Compound	Symmetry	Theory	Remark	Result
Ti2Nd2O5Se2	I4/mmm	HSE06	4f levels left out	theoretical energy band gap 1.34 eV
ScBa2HO3	I4mm	at 0 K, r2SCAN	-	largest clamped electro-optic coefficient 3.29 pm/V; maximum clamped electro-optic figure of merit n³r 26.9 pm/V; maximum clamped n³r/ε (ε along the applied field) 1.60 pm/V
CH3Cl	Cmc21	BSE on r2SCAN	-	redshift of the first chlorine K-edge peak from the conduction band onset by the Bethe-Salpeter equation 5.2 eV
W2BaTl2O8	R-3m	r2SCAN	-	magnetization M 0.00 Bohr magnetons per atom